According to r²SCAN, CsNaU2O7 (cesium sodium uranium oxide) (space group #123) has a mean Bader charge (Cs) of 0.91 e, a mean Bader charge (Na) of 0.91 e, a mean Bader charge (U) of 3.01 e and a mean Bader charge (O) of -1.12 e.
According to r²SCAN, Sr2Pd3InGa4 (space group P-4m2) has a mean Bader charge (Sr) of 1.40 e, a mean Bader charge (Pd) of -0.96 e, a mean Bader charge (In) of -0.03 e and a mean Bader charge (Ga) of 0.03 e.
According to r²SCAN, Hf3In3Al2 intermetallic (space group #189) has a mean Bader charge (Hf) of 0.91 e, a mean Bader charge (In) of -0.48 e and a mean Bader charge (Al) of -0.64 e.
At the r²SCAN level, Rh5InGa4 (space group P4/mmm) shows a mean Bader charge (Rh) of -0.67 e, a mean Bader charge (In) of 0.63 e and a mean Bader charge (Ga) of 0.68 e.
According to r2SCAN+rVV10, K2BaPbBi2 (space group Pmc21) has a mean Bader charge (K) of 0.73 e, a mean Bader charge (Ba) of 1.25 e, a mean Bader charge (Pb) of -0.08 e and a mean Bader charge (Bi) of -1.31 e.
According to r²SCAN, La2MgGa6 (space group P-3m1) has a mean Bader charge (La) of 1.35 e, a mean Bader charge (Mg) of 1.49 e and a mean Bader charge (Ga) of -0.70 e.
At the r²SCAN level, SrZrPd6 intermetallic (space group #123) shows a mean Bader charge (Sr) of 1.27 e, a mean Bader charge (Zr) of 1.83 e and a mean Bader charge (Pd) of -0.52 e.
At the r2SCAN+rVV10 level, C20H32O6 (space group #5) shows a mean Bader charge (C) of 0.30 e, a mean Bader charge (H) of 0.03 e and a mean Bader charge (O) of -1.17 e.
At the r²SCAN level, HfTiCSe (space group #186) shows a mean Bader charge (Hf) of 1.82 e, a mean Bader charge (Ti) of 1.60 e, a mean Bader charge (C) of -2.17 e and a mean Bader charge (Se) of -1.25 e.
At the r²SCAN level, Hf5Ni2Ir intermetallic (space group #140) shows a mean Bader charge (Hf) of 1.29 e, a mean Bader charge (Ni) of -1.68 e and a mean Bader charge (Ir) of -3.10 e.
According to r²SCAN, Zr2SnP (zirconium tin phosphide) (space group #160) has a mean Bader charge (Zr) of 1.43 e, a mean Bader charge (Sn) of -1.00 e and a mean Bader charge (P) of -1.86 e.
According to r2SCAN+U, NiCoGeO4 (space group #74) has a mean Bader charge (Ni) of 1.35 e, a mean Bader charge (Co) of 1.42 e, a mean Bader charge (Ge) of 2.43 e and a mean Bader charge (O) of -1.30 e.
According to r²SCAN, Mg2Ag5Ga5 (space group C2/m) has a mean Bader charge (Mg) of 1.58 e, a mean Bader charge (Ag) of -0.41 e and a mean Bader charge (Ga) of -0.22 e.
At the r²SCAN level, Pd3AgAu3 (space group P63/m) shows a mean Bader charge (Pd) of 0.01 e, a mean Bader charge (Ag) of 0.21 e and a mean Bader charge (Au) of -0.08 e.
At the r²SCAN level, ZrCuSn intermetallic (space group #62) shows a mean Bader charge (Zr) of 1.35 e, a mean Bader charge (Cu) of -0.56 e and a mean Bader charge (Sn) of -0.78 e.
According to r²SCAN, Ca2ZnGa3 (space group Fmmm) has a mean Bader charge (Ca) of 1.37 e, a mean Bader charge (Zn) of -0.48 e and a mean Bader charge (Ga) of -0.75 e.
At the r²SCAN level, Sr2RhAu3In4 intermetallic (space group #115) shows a mean Bader charge (Sr) of 1.45 e, a mean Bader charge (Rh) of -0.75 e, a mean Bader charge (Au) of -1.16 e and a mean Bader charge (In) of 0.33 e.
At the r²SCAN level, DyFe5P3 (dysprosium iron phosphide) (space group #62) shows a mean Bader charge (Dy) of 1.58 e, a mean Bader charge (Fe) of 0.42 e and a mean Bader charge (P) of -1.22 e.
According to r²SCAN, MnZn15 intermetallic (space group #187) has a mean Bader charge (Mn) of 0.41 e and a mean Bader charge (Zn) of -0.03 e.
At the r2SCAN+U level, Bi6CoO8(SO4)2 (space group #5) shows a mean Bader charge (Bi) of 1.98 e, a mean Bader charge (Co) of 1.44 e, a mean Bader charge (S) of 4.05 e and a mean Bader charge (O) of -1.34 e.
According to r²SCAN, Y6Pt5Cu intermetallic (space group #71) has a mean Bader charge (Y) of 1.72 e, a mean Bader charge (Pt) of -1.87 e and a mean Bader charge (Cu) of -0.99 e.
According to r²SCAN, WRh2 intermetallic (space group #62) has a mean Bader charge (W) of 0.95 e and a mean Bader charge (Rh) of -0.48 e.
At the r²SCAN level, Pd3In7 intermetallic (space group #229) shows a mean Bader charge (Pd) of -0.85 e and a mean Bader charge (In) of 0.37 e.
According to r²SCAN, YScAl intermetallic (space group #189) has a mean Bader charge (Y) of 1.33 e, a mean Bader charge (Sc) of 1.15 e and a mean Bader charge (Al) of -2.48 e.